Calculated properties

Compound  Space group  Case  Method  Remark  Result
one N atom replacing one O atom in amorphous Ga-Zn oxide (Ga:Zn atomic ratio 1:1)  -  O site originally coordinated by three Ga atoms at 1.88, 1.88 and 1.97 Å  r2SCAN meta-GGA  a learned potential made the glass; not checked against measurements, and a related check on crystals missed; one site in one model  (+/−) charge transition level above the VBM 0.60 eV
hexagonal La2O3  P-3m1  vanadium (V, which isn't a vacancy) on La's site  r2SCAN with HSE06 band edges  less sure for a partly filled d or f shell; r2SCAN misplaces the host's 4f levels; a charge may not be stable; an unsure finite-size correction; the host's gap may be too narrow; this method missed its lab check  (2−/4−) charge transition level above the VBM 5.15 eV; (2−/4−) charge transition level below the CBM 0.14 eV
aluminum nitride  -  Li–C complex (LiAl–CN), global-minimum configuration found for each charge state  HSE06 hybrid DFT  the pair may not be bound; not checked against measurements  (2−/3−) charge transition level above the VBM 4.06 eV; rate of change with pressure of ET − EV for the (-2/-3) level 13 meV/GPa; d[EC − ε(-2/-3)]/dP 30 meV/GPa
α-Al2O3  R-3c  Fe on Al's site, in its lowest form at each charge  HSE06 hybrid DFT  not checked against measurements  acceptor ionization energy (0/−) 4.23 eV; rate of change with pressure of ET − EV for the (0/-1) level 16 meV/GPa; d[EC − ε(0/-1)]/dP 35 meV/GPa